Calculated properties

| Formula | Space group | Functional | Calculated largest energy gap near the Fermi level [eV] | Calculated energy gap between occupied and unoccupied states [eV] | Maximum local spin moment [μ_B] |
|---|---|---|---|---|---|
| Sr2MnSi2O7 | P-421m | HSE06 | 4.012 | 4.012 | 4.268 |